Calculated properties

1. Ag3ScSb3Se8 in R-3m, rhombohedral: r²SCAN intensity reflection coefficient at 450 nm 55 %, intensity reflection coefficient at 550 nm 50 %, intensity reflection coefficient at 633 nm 47 %, intensity reflection coefficient at 650 nm 47 %
2. CdReO4F in C2/m, monoclinic: HSE06 calculated band gap 5.31 eV